Simulation summary

With transition-state theory with Eckart tunneling on r2SCAN-D4//ωB97X-D3(BJ) (ωB97X-V for some structures), we obtain for the gas-phase abstraction by an O atom from Ru(C4H6)(PhEt) giving Ru(cyclo[C(CHCH3)CHCHCHCHCH])(CH2CHCHCH2) and OH (PhEt: ethylbenzene) (remark: not checked against measurements; in ωB97M-V at 300 °C it's limited by collisions, so only an upper bound; overstated, as the saddle lies below the reactants; the pair may be trapped as a complex) a common logarithm of the high-pressure limiting rate coefficient in cm³ molecule⁻¹ s⁻¹ at 100 °C of -9.2, a common logarithm of the high-pressure limiting rate coefficient in cm³ molecule⁻¹ s⁻¹ at 200 °C of -9.2, a common logarithm of the high-pressure limiting rate coefficient in cm³ molecule⁻¹ s⁻¹ at 300 °C of -9.2 and a common logarithm of the high-pressure limiting rate coefficient in cm³ molecule⁻¹ s⁻¹ at 400 °C of -9.1.

Calculations on the gas-phase addition MoO2Cl2 + SiH3N(CH3)2 → MoO(N(CH3)2)(SiH3O)Cl2 with transition-state theory with Eckart tunneling on CCSD(T)//ωB97X-D3(BJ) (remark: not checked against measurements; may be far slower at low pressure; its basis overbinds saddles with such heavy atoms, so the barrier is probably too low) yield a common logarithm of the high-pressure limiting rate coefficient in cm³ molecule⁻¹ s⁻¹ at 100 °C of -18.8, a common logarithm of the high-pressure limiting rate coefficient in cm³ molecule⁻¹ s⁻¹ at 200 °C of -18.3, a common logarithm of the high-pressure limiting rate coefficient in cm³ molecule⁻¹ s⁻¹ at 300 °C of -18.0 and a common logarithm of the high-pressure limiting rate coefficient in cm³ molecule⁻¹ s⁻¹ at 400 °C of -17.7.

With transition-state theory with Eckart tunneling on CCSD(T)//ωB97X-D3(BJ), we obtain for the gas-phase formation of GeH3PH2 and H2 from GeH4 and PH3 by protonolysis (remark: the same calculation in ωB97M-V missed its lab check on rates; its basis overbinds saddles with such heavy atoms, so the barrier is probably too low) a common logarithm of the high-pressure limiting rate coefficient in cm³ molecule⁻¹ s⁻¹ at 100 °C of -47.8, a common logarithm of the high-pressure limiting rate coefficient in cm³ molecule⁻¹ s⁻¹ at 200 °C of -40.6, a common logarithm of the high-pressure limiting rate coefficient in cm³ molecule⁻¹ s⁻¹ at 300 °C of -35.6 and a common logarithm of the high-pressure limiting rate coefficient in cm³ molecule⁻¹ s⁻¹ at 400 °C of -32.0.

Calculations on TaI5 + SiH(CH3)3 → TaHI4 + SiI(CH3)3 (gas-phase ligand exchange) with transition-state theory with Eckart tunneling on PW6B95-D3(BJ)//ωB97X-D3(BJ) (remark: not checked against measurements) yield a common logarithm of the high-pressure limiting rate coefficient in cm³ molecule⁻¹ s⁻¹ at 100 °C of -20.3, a common logarithm of the high-pressure limiting rate coefficient in cm³ molecule⁻¹ s⁻¹ at 200 °C of -19.3, a common logarithm of the high-pressure limiting rate coefficient in cm³ molecule⁻¹ s⁻¹ at 300 °C of -18.6 and a common logarithm of the high-pressure limiting rate coefficient in cm³ molecule⁻¹ s⁻¹ at 400 °C of -18.0.

With transition-state theory with Eckart tunneling on PW6B95-D3(BJ)//ωB97X-D3(BJ), we obtain for the gas-phase protolysis W(CH3O)Br4 + CH3OH → W(CH3O)2Br3 + HBr (remark: the same calculation in ωB97M-V missed its lab check on rates; overstated, as the saddle lies below the reactants; strong spin-orbit coupling is left out) a common logarithm of the high-pressure limiting rate coefficient in cm³ molecule⁻¹ s⁻¹ at 100 °C of -13.6, a common logarithm of the high-pressure limiting rate coefficient in cm³ molecule⁻¹ s⁻¹ at 200 °C of -13.9, a common logarithm of the high-pressure limiting rate coefficient in cm³ molecule⁻¹ s⁻¹ at 300 °C of -14.1 and a common logarithm of the high-pressure limiting rate coefficient in cm³ molecule⁻¹ s⁻¹ at 400 °C of -14.2.

Calculations on the homogeneous gas-phase step Rh(Me-amd)(CO)2 + Br ⟶ Rh(CH3NC(CH2)NCH3)(CO)2 + HBr, with Me-amd = N,N'-dimethylacetamidinate (Me-amd: N,N'-dimethylacetamidinate) with transition-state theory with Eckart tunneling on PBE0-D3(BJ)//ωB97X-D3(BJ) (remark: not checked against measurements; the pair may be trapped as a complex) yield a common logarithm of the high-pressure limiting rate coefficient in cm³ molecule⁻¹ s⁻¹ at 100 °C of -15.3, a common logarithm of the high-pressure limiting rate coefficient in cm³ molecule⁻¹ s⁻¹ at 200 °C of -14.7, a common logarithm of the high-pressure limiting rate coefficient in cm³ molecule⁻¹ s⁻¹ at 300 °C of -14.2 and a common logarithm of the high-pressure limiting rate coefficient in cm³ molecule⁻¹ s⁻¹ at 400 °C of -13.8.

With transition-state theory with Eckart tunneling on r2SCAN-D4//ωB97X-D3(BJ), we obtain for the gas-phase formation of GeH(NH2)3 and H2 from GeH2(NH2)2 and NH3 by protonolysis (remark: the same calculation in ωB97M-V missed its lab check on rates) a common logarithm of the high-pressure limiting rate coefficient in cm³ molecule⁻¹ s⁻¹ at 100 °C of -34.3, a common logarithm of the high-pressure limiting rate coefficient in cm³ molecule⁻¹ s⁻¹ at 200 °C of -30.1, a common logarithm of the high-pressure limiting rate coefficient in cm³ molecule⁻¹ s⁻¹ at 300 °C of -27.3 and a common logarithm of the high-pressure limiting rate coefficient in cm³ molecule⁻¹ s⁻¹ at 400 °C of -25.3.

With transition-state theory with Eckart tunneling on r2SCAN-D4//ωB97X-D3(BJ), we obtain for the gas-phase abstraction Ti(N(CH3)2)2Cl2 + CH3 → Ti(N(CH3)2)2Cl + CH3Cl (remark: not checked against measurements) a common logarithm of the high-pressure limiting rate coefficient in cm³ molecule⁻¹ s⁻¹ at 100 °C of -25.9, a common logarithm of the high-pressure limiting rate coefficient in cm³ molecule⁻¹ s⁻¹ at 200 °C of -22.3, a common logarithm of the high-pressure limiting rate coefficient in cm³ molecule⁻¹ s⁻¹ at 300 °C of -20.1 and a common logarithm of the high-pressure limiting rate coefficient in cm³ molecule⁻¹ s⁻¹ at 400 °C of -18.9.